DFT results

| Compound | Space group | Functional | Result |
|---|---|---|---|
| monoclinic Ba₅CrN₅ | C2/m | r2SCAN+rVV10 | mean electron effective mass 1.50 m_e |
| HfTi3Nb2 | C2/m | r2SCAN | states at Fermi level with spin-orbit coupling 1.29 per eV per atom; cohesive energy with spin-orbit coupling 5.37 eV/atom |
| orthorhombic CeMg₂TiN₄ | Pmn2₁ | r2SCAN shifted to the HSE06 gap | onset of direct absorption at 1 per μm 2.93 eV; calculated onset above band gap 0.17 eV; onset of direct absorption at 10 per μm 3.07 eV; direct absorption at 589 nm 0.00 per μm; efficiency of an ideal solar cell 0.5 μm thick by direct absorption 5.4 % |
| rhombohedral Cu₈ZnIn₃ | R3m | r2SCAN | absorption of a small sphere in water (400 to 700 nm) 13 μm²/μm³; absorption of a small sphere in water (700 to 1350 nm) 3.8 μm²/μm³ |
| cubic Cu₃WTe₄ | P4̄3m | r2SCAN+rVV10 | mean Bader basin volume (Cu) 15.1 Å³; mean Bader basin volume (W) 18.4 Å³; mean Bader basin volume (Te) 33.5 Å³ |
| trigonal Y₃BiSe₂ | P3̄m1 | r2SCAN+rVV10 | shear modulus 38.8 GPa; Young's modulus 99.6 GPa; Poisson ratio 0.28; density 6.75 g/cm³; hydrostatic bulk modulus 76.4 GPa; universal anisotropy index 2.4 |
| tetragonal LaIr₂B₂N | I4/mmm | r2SCAN | reflectance (450 nm) 46 %; reflectance (550 nm) 42 %; reflectance (633 nm) 43 %; reflectance (650 nm) 43 % |
| tetragonal CeCuSb₂ | P4/nmm | r2SCAN | formation energy -0.78 eV/atom |